crystal & case & theory & remark & energy relative to the bulk hexagonal (P-3m1) phase and free H2O at 0 K [meV per cation] \\
\hline
4-cation-layer (0001) free-standing slab of La$_2$O$_3$ in the hexagonal P-3m1 phase & indices based on a 3.9 × 3.9 × 6.1 Å unit cell, 2×2 supercell, coverage of 1 H$_2$O per 53 Å² on each side & r²SCAN on r²SCAN+rVV10 geometries & not checked against measurements; it may have no barrier to the lower form; only metastable & 220.1 \\